Simulation summary

[DFT-LDA] CuPt-ordered GaSb₀.₅As₀.₅ (space group R3m): V/N = 25.3 A^3/atom
[PBE+D3(BJ)] ordered Cd₀.₅Zn₀.₅PS₃ (space group C2), +2% biaxial strain in the (001) plane: electron effective mass = 0.27 m₀
[GGA-PBE] Mg3Zn2O5 (space group R-3m), at 2 GPa: V/N = 9.7 A^3/atom
[GGA-PBEsol] zinc-blende Si₀.₅Ge₀.₅ (space group F4̄3m), -2.25% biaxial strain in the (001) plane: average in-plane stress (tensile positive) = -3.648 GPa
[LAK] PbSrBa₂O (space group P4/mmm), +3.6% biaxial strain in the (001) plane: average in-plane stress (tensile positive) = 1.870 GPa
[SCAN] ReTaTe₄ (space group P3̄m1), at 6 GPa: density of states within about 0.4 eV of the Fermi energy = 0.715 states/eV per atom
[GGA-PBE] W₂ScCuO₈ (space group P2): enthalpy of formation = -2.27 eV per atom
[GGA-PBEsol] GeSi₅ (space group Imm2), +3% uniaxial strain along [001]: V/N = 20.8 A^3/atom
[PBE0@PBE] Ca3WO6 (space group R-3), at 4 GPa: calculated direct gap Eg,dir = 5.997 eV
[GGA-PBEsol] NbCrS₂O₁₀ (space group P4), +1% uniaxial strain along [100]: V/N = 11.4 A^3/atom
[DFT-LDA] SrPbHf2O6 (space group P4/mmm), on the lattice of SrCaHf2O6: ⟨dNN⟩ = 2.177 Å, mean bond length between the Pb site and its 12 nearest neighbours = 2.876 Å
[PBE+D4] InBiSe₃, 2D slab, +1.6% biaxial strain in its plane: strain energy per atom = 4.224 meV/atom, mean in-plane 2D stress (positive = tensile) = 1.407 N/m
[GGA-PBE] ordered Sn₀.₅Si₀.₅O₂ (space group C222₁): bulk elastic modulus = 13 GPa
[r2SCAN+D3(BJ)] PtZrAs₂Cl₂ (space group P2/m), at 1.5 GPa: unit-cell edge length a = 6.045 Å, b = 3.868 Å, c lattice constant = 6.253 Å, crystal density = 6.615 g/cc, ⟨dNN⟩ = 2.472 Å, shortest bond length from Cl to its first coordination sphere = 2.481 Å
[GGA-PBE] ZrGeSi₂O₈ (space group P1) (remark: doubtful): hole effective mass mh* harmonically averaged over directions = 8.335 m₀
[HSE06@PBE] Cs2MoNaF6 (space group Fm-3m), +2.4% biaxial strain in the (111) plane, other dimensions held: maximum local spin moment = 2.465 μB